First-principles data

Calculations on titanium on the silicon site near the interface of HfO2/SiO2 on Si0.75Ge0.25(001) strained to silicon (3.2 Å into the Si0.75Ge0.25 from interface 1, its upper (001) face against SiO2) with HSE06 (remark: one site in one model) yield an energy of the 0/-1 transition level relative to the valence-band edge of Si0.75Ge0.25 of 0.48 eV.
With HISS, we obtain for S on Si's site near the interface of pseudomorphic Si0.75Ge0.25 on Si(001) (d = 2.1 Å from interface 1 into Si0.75Ge0.25, NN: 4 Si) (remark: one site in one model; the same calculation in HSE06 missed its lab check) an energy of the +2/+1 transition level relative to the valence-band edge of Si0.75Ge0.25 of 0.38 eV and an energy of the +1/0 transition level relative to the valence-band edge of Si0.75Ge0.25 of 1.06 eV.
With TASK, we obtain for interstitial oxygen near the interface of SiO2 with Si0.75Ge0.25(001) pseudomorphically strained to Si (Si0.75Ge0.25 side of interface 1, 0.1 Å in, coordinated by 2 Si when charged 0 and by 2 Si when charged -2) (remark: one site in one model; one charge is only metastable; its rebonding leaves an atom further out short of a bond; the same calculation in HSE06 missed its lab check) an energy of the 0/-1 transition level relative to the valence-band edge of Si0.75Ge0.25 of 3.48 eV and an energy of the 0/-2 transition level relative to the valence-band edge of Si0.75Ge0.25 of 2.07 eV.